Simulation summary

| Crystal | Case | Functional | Remark | Arrhenius activation energy of the reaction from the adsorbed state (250 °C) [eV] | Log10 of the prefactor of the reaction from the adsorbed state in s⁻¹ (250 °C) | Log10 of the rate constant of the reaction from the adsorbed state in s⁻¹ (250 °C) | Log10 of the reverse rate constant in s⁻¹ (250 °C) | Log10 of the reaction probability per collision (250 °C) |
|---|---|---|---|---|---|---|---|---|
| SiOCH model surface of methylated a-SiO2 (2.8 Si-CH3/nm², 1.4 OH/nm²) | reaction OH* + benzotriazole → C6H4N3* + H2O, 1.45 nm² cell, gas at 10 Pa | transition-state theory on r2SCAN+rVV10 | this method missed its lab check on sticking probabilities; one patch of a glass that a learned potential made; the slab may have a lower form | 1.32 | 11.6 | -1.1 | 7.1 | -10.7 |
| amorphous Si3N4 bearing 4.3 fluorine atoms and 4.3 NH groups per square nanometer | reaction F* + BuSH → SBu* + HF (BuSH = butanethiol), 1.16 nm² cell, gas at 10 Pa | transition-state theory on r2SCAN+rVV10 | this method missed its lab check on sticking probabilities; its edge-sharing tetrahedra may be unusually reactive; one patch of a glass that a learned potential made; the slab has a lower form | 1.77 | 11.3 | -5.8 | 5.0 | -16.9 |